According to r²SCAN, CoYb₃ (space group No. 62) has a mean Bader basin volume (Yb) of 23.9 Å³ and a mean Bader basin volume (Co) of 32.0 Å³.